Simulation summary

| Formula | System | Method | Remark | Vertical level above valence band of 4H-SiC (charge -2 to -1) [eV] | Relaxation energy after the vertical transition (charge -2 to -1) [eV] | Mass-weighted displacement ΔQ between the charge states (-1/-2) [amu^½ Å] |
|---|---|---|---|---|---|---|
| interstitial O near the interface of SiO2 on the polar faces of 4H-SiC (model 3) | 0.7 Å into the amorphous SiO2 from interface 1, the Si face, (0001), of 4H-SiC against SiO2, bonded to 1 C + 1 Si at charge +2, bonded to 2 Si at charge -2 | hybrid DFT (HSE06) | one site in one model; one charge is only metastable; a charge may be bound only by the small cell; this method missed its lab check; includes rebonding | 1.73 | 1.99 | 6.5 |